Calculated properties

Formula, System, Functional, Remark, Result
solution-phase reaction C2H4O2 + [Hf(OH)6]²⁻ → H2O + [Hf(C2H3O2)(OH)5]²⁻ (solvent: water), "ligand, in any protonation state: acetate", PBE0-D3(BJ)/SMD//B3LYP-D4 with 12 explicit outer waters, "not checked against measurements, and ωB97M-V/SMD's mean absolute error on binding constants is 1.8 log units; a structure keeps a stray imaginary mode", decimal logarithm of the equilibrium constant K at 25 °C 5.1
reaction [NbO(OH)4(H2O)]⁻ + C2H4O2 ⇌ [NbO(C2H3O2)(OH)3(H2O)]⁻ + H2O in aqueous solution, "ligand, in any protonation state: acetate", DLPNO-CCSD(T)/CBS//B3LYP-D4 plus ωB97M-V/SMD solvation with no outer waters, "not checked against measurements, and ωB97M-V/SMD's mean absolute error on binding constants is 8.1 log units", decimal logarithm of the equilibrium constant K at 25 °C 5.4
the aqueous equilibrium [CrO3(OH)]⁻ + H2O2 ⇌ [CrO2(O2)(OH)]⁻ + H2O, "ligand, in any protonation state: peroxide", ωB97M-V/SMD//B3LYP-D4 with no outer waters, "not checked against measurements, and ωB97M-V/SMD's mean absolute error on binding constants is 8.1 log units", "decimal logarithm of the equilibrium constant K at 25 °C 1.8; standard free energy of reaction (ΔG°_r, 25 °C) -10.6 kJ mol⁻¹"
formation of [Hf(H3SiO4)(OH)3(H2O)2] and H2O from [Hf(OH)4(H2O)2] and H4SiO4 in aqueous solution, "ligand, in any protonation state: silicate", PBE0-D3(BJ)/SMD//B3LYP-D4 with no outer waters, "not checked against measurements, and ωB97M-V/SMD's mean absolute error on binding constants is 8.1 log units", decimal logarithm of the equilibrium constant K at 25 °C 4.4
the aqueous equilibrium [NbF5(OH)]⁻ + HF ⇌ [NbF6]⁻ + H2O, -, DLPNO-CCSD(T)/CBS//B3LYP-D4 plus ωB97M-V/SMD solvation with no outer waters, "not checked against measurements, and ωB97M-V/SMD's mean absolute error on binding constants is 8.1 log units", decimal logarithm of the equilibrium constant K at 25 °C 6.6
the aqueous equilibrium [TiO(H2O)5]²⁺ + Cl⁻ + H⁺ ⇌ [TiCl(OH)(H2O)4]²⁺ + H2O, -, PBE0-D3(BJ)/SMD//B3LYP-D4 with 12 explicit outer waters, "not checked against measurements, and ωB97M-V/SMD's mean absolute error on binding constants is 1.8 log units", decimal logarithm of the equilibrium constant K at 25 °C -2.9
binding of C6H6O to [MoO4]²⁻ in water to give [MoO3(C6H5O)(OH)]²⁻, "ligand, in any protonation state: phenolate", r2SCAN-D4/SMD//B3LYP-D4 with no outer waters, "not checked against measurements, and ωB97M-V/SMD's mean absolute error on binding constants is 8.1 log units", decimal logarithm of the equilibrium constant K at 25 °C -9.6
reaction [GeF2(OH)3]⁻ + HF ⇌ [GeF3(OH)2]⁻ + H2O in aqueous solution, -, ωB97M-V/C-PCM//B3LYP-D4 with no outer waters, "not checked against measurements, and ωB97M-V/SMD's mean absolute error on binding constants is 8.1 log units", decimal logarithm of the equilibrium constant K at 25 °C 5.6
reaction of [WO2(OH)2(H2O)2] with C3H4O4 in water to give [WO2(C3H3O4)(OH)(H2O)] and 2 H2O, "ligand, in any protonation state: malonate", ωB97M-V/C-PCM//B3LYP-D4 with no outer waters, "not checked against measurements, and ωB97M-V/SMD's mean absolute error on binding constants is 8.1 log units", decimal logarithm of the equilibrium constant K at 25 °C 1.5
aqueous equilibrium [NbO(OH)4(H2O)]⁻ + C3H4O4 ⇌ [NbO(C3H2O4)(OH)2(H2O)]⁻ + 2 H2O, "ligand, in any protonation state: malonate", r2SCAN-D4/SMD//B3LYP-D4 with 12 explicit outer waters, "not checked against measurements, and ωB97M-V/SMD's mean absolute error on binding constants is 1.8 log units", decimal logarithm of the equilibrium constant K at 25 °C 8.9
reaction of [Sb(OH)3] with C6H8O7 in water to give [Sb(C6H6O7)(OH)] and 2 H2O, "ligand, in any protonation state: citrate", ωB97M-V/SMD//B3LYP-D4 with no outer waters, "not checked against measurements, and ωB97M-V/SMD's mean absolute error on binding constants is 8.1 log units", "decimal logarithm of the equilibrium constant K at 25 °C 5.0; standard free energy of reaction (ΔG°_r, 25 °C) -28.3 kJ mol⁻¹"
formation of [Hf(C2H4NO2)(OH)3(H2O)2] and H2O from [Hf(OH)4(H2O)2] and C2H5NO2 in aqueous solution, "ligand, in any protonation state: acetohydroxamate", ωB97M-V/SMD//B3LYP-D4 with 12 explicit outer waters, "not checked against measurements, and ωB97M-V/SMD's mean absolute error on binding constants is 1.8 log units", "decimal logarithm of the equilibrium constant K at 25 °C 7.9; standard free energy of reaction (ΔG°_r, 25 °C) -44.9 kJ mol⁻¹"